{"compound": "gaseous Mg(OH)(dmap)", "system": "name: (1-dimethylamino-2-propoxo)(hydroxo)magnesium", "method": "ωB97X-D3(BJ)", "energy of zero-point vibrations [eV]": 5.072}
{"compound": "gaseous B(iPr)3⁺", "system": "doublet, cation of: triisopropylborane", "method": "ωB97X-D3(BJ)", "energy of zero-point vibrations [eV]": 7.734}